{"formula": "Si2CN4", "sg": "Aea2", "case": "+1.2% biaxial strain in the (001) plane", "xc": "PW91", "total energy per atom referenced to zero strain [meV per atom]": 3.914, "average in-plane stress (σ_xx + σ_yy)/2 (tensile > 0) [GPa]": 4.043}
{"formula": "orthorhombic NiFeB₂", "sg": "Amm2", "case": "+1.2% biaxial strain parallel to (001)", "xc": "MACE-MPA-0 (machine-learned potential)", "total energy per atom referenced to zero strain [meV per atom]": 2.594, "average in-plane stress (σ_xx + σ_yy)/2 (tensile > 0) [GPa]": 4.325}
{"formula": "In4AlP5", "sg": "R3m", "case": "-2% uniaxial strain along [0001]", "xc": "GFN1-xTB (tight binding)", "total energy per atom referenced to zero strain [meV per atom]": 2.925, "uniaxial stress σ (positive in tension) [GPa]": -1.805}
{"formula": "monoclinic Ni₄SiGe₃", "sg": "Pm", "case": "ε_biax = +3% in the (010) plane, all other strains zero", "xc": "MACE-MPA-0 (machine-learned potential)", "total energy per atom referenced to zero strain [meV per atom]": 20.80, "average in-plane stress (σ_xx + σ_yy)/2 (tensile > 0) [GPa]": 7.789}
{"formula": "SnGeSe2", "sg": "R-3m", "case": "+1.5% uniaxial strain along [1-100]", "xc": "GGA-PBE", "total energy per atom referenced to zero strain [meV per atom]": 1.150, "uniaxial stress σ (positive in tension) [GPa]": 1.046}
{"formula": "InTlS₂-III", "case": "+1% biaxial strain parallel to (112̄0)", "xc": "MACE-MPA-0 (machine-learned potential)", "total energy per atom referenced to zero strain [meV per atom]": 1.140, "average in-plane stress (σ_xx + σ_yy)/2 (tensile > 0) [GPa]": 0.729}
{"formula": "NbCr2Si6", "sg": "C222", "case": "-1% biaxial strain in the (001) plane", "xc": "PET-MAD-S 1.6 (machine-learned potential)", "total energy per atom referenced to zero strain [meV per atom]": 2.931, "average in-plane stress (σ_xx + σ_yy)/2 (tensile > 0) [GPa]": -3.762}
{"formula": "tetragonal MgKP", "sg": "P4/nmm", "case": "-3% biaxial strain parallel to (110)", "xc": "GGA-PBEsol", "total energy per atom referenced to zero strain [meV per atom]": 11.56, "average in-plane stress (σ_xx + σ_yy)/2 (tensile > 0) [GPa]": -2.664}
{"formula": "orthorhombic Pb₃Mg₂S₄Se", "sg": "Imm2", "case": "+3% biaxial strain parallel to (001)", "xc": "PET-MAD-S 1.6 (machine-learned potential)", "total energy per atom referenced to zero strain [meV per atom]": 13.03, "average in-plane stress (σ_xx + σ_yy)/2 (tensile > 0) [GPa]": 2.838}
{"formula": "hcp Tc", "sg": "P6₃/mmc", "case": "+2.4% uniaxial deformation along [11̄00]", "xc": "GGA-PBEsol", "remark": "doubtful", "total energy per atom referenced to zero strain [meV per atom]": 8.676}
{"formula": "tetragonal Zr₃HfO₈", "sg": "P4̄m2", "case": "-0.8% biaxial strain parallel to (110)", "xc": "SevenNet-0 (machine-learned potential)", "total energy per atom referenced to zero strain [meV per atom]": 1.545, "average in-plane stress (σ_xx + σ_yy)/2 (tensile > 0) [GPa]": -2.695}
{"formula": "orthorhombic SnSiO₄", "sg": "Cmmm", "case": "ε_biax = +1% in the (010) plane, all other strains zero", "xc": "GGA-PBEsol", "total energy per atom referenced to zero strain [meV per atom]": 4.167, "average in-plane stress (σ_xx + σ_yy)/2 (tensile > 0) [GPa]": 6.993}